Simulation summary

When an O vacancy near the interface of orthorhombic Hf₀.₅Zr₀.₅O₂(100) on amorphous SiO₂ (4.6 Å into the amorphous SiO2 from interface 2, at a site bonded to 2 Si) is calculated with TASK (remark: one site in one model; shallow levels aren't counted), the stable charge with the Fermi level at the VBM of orthorhombic Hf0.5Zr0.5O2 is 2 e and the stable charge with the Fermi level at the CBM of orthorhombic Hf0.5Zr0.5O2 is 0.00 e.